According to transition-state theory on r²SCAN+rVV10, the reaction O-H* + MoO2Cl2 → O-MoO2Cl* + HCl at a full inhibitor layer of ethanol (bound by EtOH + OH* → C2H5O* + H2O; 3.4 per nm²), less one molecule per cell, on amorphous MoO3 with 4.1 OH per nm² (a model of molybdenum's native oxide) (1.46 nm² cell, gas at 10 Pa) (remark: not checked against measurements; a structure isn't fully relaxed; from a constrained structure, not a true saddle; one patch of a glass that a learned potential made; with estimated vibrations) has a log10 of the net rate per site in s⁻¹, ignoring competing reactions (250 °C) of -0.1, a log10 of the net rate per site in s⁻¹, ignoring competing reactions (400 °C) of -0.3 and a log10 of the net rate per site in s⁻¹, ignoring competing reactions (550 °C) of -0.4.
According to transition-state theory on ωB97M-V//r²SCAN+rVV10, the reaction C4H10O3P* + H2O → BuPO3H2 + OH* at a full inhibitor layer of butylphosphonic acid (bound by BuPO3H2 + H* → PC4H10O3* + H2; 5.1 per nm²) on Si(100)-(2×1), with one H on each dimer atom (1.18 nm² cell, gas at 10 Pa) (remark: r2SCAN+rVV10 missed its lab check on layers' densities and losses) has a log10 of the net rate per site in s⁻¹, ignoring competing reactions (150 °C) of -8.6, a log10 of the net rate per site in s⁻¹, ignoring competing reactions (250 °C) of -7.0, a log10 of the net rate per site in s⁻¹, ignoring competing reactions (350 °C) of -5.8 and a log10 of the net rate per site in s⁻¹, ignoring competing reactions (450 °C) of -5.0.
At the transition-state theory on rev-vdW-DF2//r²SCAN+rVV10 level, the reaction [C4H9S]* + GaMe3 → Me* + [C4H9S]GaMe2 (GaMe3 = trimethylgallium) at a full inhibitor layer of butanethiol (bound by BuSH → C4H9S* + ½ H2; 5.6 per nm²) on clean (100)-oriented TiN surface (10 Pa gas pressure, 1.78 nm² cell) (remark: not checked against measurements; from a constrained structure, not a true saddle; in the adsorbed product the ligand only bridges to the surface; its electronic state is in doubt; the products lie above the transition state; the reference layer relaxed to a lower form; the separated products may be too high; the top may be a constrained point on the way into the layer; with estimated vibrations) shows a log10 of the net rate per site in s⁻¹, ignoring competing reactions (150 °C) of -23.3, a log10 of the net rate per site in s⁻¹, ignoring competing reactions (250 °C) of -19.1 and a log10 of the net rate per site in s⁻¹, ignoring competing reactions (350 °C) of -16.2.
According to transition-state theory on HSE06-D3(BJ)//r²SCAN+rVV10, the reaction HfCl4 → HfCl3* + Cl* at a full inhibitor layer of bis(dimethylamino)dimethylsilane (bound by SiMe2(NMe2)2 + H* → SiC4H12N* + C2H7N; 1.4 per nm²), less one molecule per cell, on Cu₂O(100) with bridging OH at an areal density of 5.6/nm², standing in for copper's native oxide (10 Pa gas pressure, 1.43 nm² cell) (remark: not checked against measurements; from a constrained structure, not a true saddle; in the adsorbed product the ligand only bridges to the surface; no saddle was found; the product can fall back, so it assumes a further step that takes 1 s; with estimated vibrations) has a log10 of the net rate per site in s⁻¹, ignoring competing reactions (150 °C) of -2.2, a log10 of the net rate per site in s⁻¹, ignoring competing reactions (250 °C) of -1.7 and a log10 of the net rate per site in s⁻¹, ignoring competing reactions (350 °C) of -1.3.
According to transition-state theory on ωB97M-V//r²SCAN+rVV10, the reaction O-H* + Ni(dmap)2 → O-Ni(dmap)* + Hdmap (Ni(dmap)2 = bis(1-dimethylamino-2-propoxo)nickel) at a full inhibitor layer of (dimethylamino)trimethylsilane (bound by SiMe3(NMe2) + H* → SiC3H9* + C2H7N; 2.8 per nm²), less one molecule per cell, on amorphous SiO₂ surface with an OH density of 4.1 nm⁻² (10 Pa gas pressure, 1.45 nm² cell) (remark: not checked against measurements; no saddle was found; one patch of a glass that a learned potential made; the products lie above the transition state; the slab has a lower form; with estimated vibrations) has a log10 of the net rate per site in s⁻¹, ignoring competing reactions (150 °C) of -1.4, a log10 of the net rate per site in s⁻¹, ignoring competing reactions (250 °C) of -0.1 and a log10 of the net rate per site in s⁻¹, ignoring competing reactions (350 °C) of 0.7.
At the transition-state theory on r²SCAN+rVV10 level, the reaction MoO2Cl2 → MoO2Cl* + Cl* at a full inhibitor layer of aniline (bound by aniline → C6H6N* + ½ H2; 3.5 per nm²), less one molecule per cell, on (2×1) oxygen-covered W(110) surface (½ ML in threefold sites) (10 Pa gas pressure, 1.70 nm² cell) (remark: not checked against measurements; an unconfirmed saddle; the product can fall back, so it assumes a further step that takes 1 s; with estimated vibrations) shows a log10 of the net rate per site in s⁻¹, ignoring competing reactions (250 °C) of -3.7, a log10 of the net rate per site in s⁻¹, ignoring competing reactions (400 °C) of -2.8 and a log10 of the net rate per site in s⁻¹, ignoring competing reactions (550 °C) of -2.2.
At the transition-state theory on rev-vdW-DF2//r²SCAN+rVV10 level, the reaction C8H17S* → C8H17* + S* at a full inhibitor layer of 1-octanethiol (bound by OctSH → C8H17S* + ½ H2; 5.7 per nm²) on clean Ru(0001) (1.57 nm² surface unit cell) (remark: r2SCAN+rVV10 missed its lab check on layers' densities and losses; the loss may only thin the layer; the product can fall back, so it assumes a further step that takes 1 s; the products may lie far above their lowest places; with estimated vibrations) shows a log10 of the net rate per site in s⁻¹, ignoring competing reactions (150 °C) of -4.3, a log10 of the net rate per site in s⁻¹, ignoring competing reactions (250 °C) of -3.5, a log10 of the net rate per site in s⁻¹, ignoring competing reactions (350 °C) of -3.0 and a log10 of the net rate per site in s⁻¹, ignoring competing reactions (450 °C) of -2.6.
At the transition-state theory on rev-vdW-DF2//r²SCAN+rVV10 level, the reaction Hf(NMe2)4 → HfC8H24N4(H)* (in which the surface's O-H bond parts, with what it took from the surface in brackets; Hf(NMe2)4 = tetrakis(dimethylamido)hafnium) at a full inhibitor layer of butanoic acid (bound by nPrCOOH + OH* → C4H7O2* + H2O; 5.0 per nm²) on amorphous HfO₂ surface with an OH density of 6.7 nm⁻² (10 Pa gas pressure, 1.19 nm² cell) (remark: not checked against measurements; a higher saddle may lie on the way; a product has no bond to the surface, and might desorb; a surface atom is drawn up, over an unknown barrier; an unconfirmed saddle; one patch of a glass that a learned potential made; the product can fall back, so it assumes a further step that takes 1 s; with estimated vibrations) shows a log10 of the net rate per site in s⁻¹, ignoring competing reactions (150 °C) of -52.4, a log10 of the net rate per site in s⁻¹, ignoring competing reactions (250 °C) of -46.4 and a log10 of the net rate per site in s⁻¹, ignoring competing reactions (350 °C) of -42.3.